Q: What does ωB97X-D3(BJ) give for a ligand-exchange intermediate for HfCl4(g) + Ga(CH3)3(g) → Hf(CH3)Cl3(g) + Ga(CH3)2Cl(g) (spin singlet, new bonds made and old ones not yet broken, off-path)?
A: The Ga-Cl bond distance (bond that forms during the reaction) is 2.40 Å and the Ga–Cl Mayer BO (bond made in the reaction) is 0.48.